Al₂MnV in P4/mmm, Re_Mn, substituted fraction x = 1/8 by PBEsol+DMFT => largest local d moment surviving at long times in the paramagnet 2.594 μ_B, largest instantaneous d-shell magnetic moment 2.960 μ_B
PbPdTi in F4̄3m by PBEsol+DMFT => largest local d moment surviving at long times in the paramagnet 0.045 μ_B, largest instantaneous d-shell magnetic moment 1.650 μ_B
Ir3RhCo4 in R3m, (11-20) surface, 4.0 Å film by PBEsol+DMFT => largest local d moment surviving at long times in the paramagnet 1.425 μ_B, largest instantaneous d-shell magnetic moment 1.828 μ_B, quasiparticle mass enhancement factor m*/mb 2.898
NiPd₂Sb₆ in P3̄1m, (101̄0) facet, film thickness 5.7 Å by PBEsol+DMFT => largest local d moment surviving at long times in the paramagnet 0.042 μ_B, largest instantaneous d-shell magnetic moment 0.967 μ_B, quasiparticle mass enhancement factor m*/mb 1.024